r2SCAN+DMFT at 600 K with a fixed double counting, paramagnetic run on dicobalt phosphide [P-6, #174] finished: charge gap of the paramagnetic DMFT solution = 0.0 eV, max. local √⟨m_z²⟩ (DMFT) = 1.41 μB, DMFT long-time local moment along one axis in the paramagnetic state, maximum over sites = 0.37 μB